Calculated properties

K₂NaInSb₂ (Cmce), (1 3 0) face, K termination above Sb, K, NaIn, Sb, K and Sb by r2SCAN+rVV10 → outward displacement of the outermost K atoms relative to the slab centre -0.13 Å
Ti₅Ga₃ (P6₃/mcm), (10-11) face, Ga termination above Ti and Ti by DFT (r2SCAN) → outward displacement of the outermost Ga atoms relative to the slab centre -0.90 Å
Sc₃SeS₂ (Immm), (0 0 1) face, a half layer of ScSe termination above S by DFT (r2SCAN) → outward displacement of the outermost Sc atoms relative to the slab centre -0.40 Å, outward displacement of the outermost Se atoms relative to the slab centre 0.17 Å
Ba₂Rh₂In₃ (C2/m), (2 0 -1) face, Ba termination above In by DFT (r2SCAN) → outward displacement of the outermost Ba atoms relative to the slab centre -0.29 Å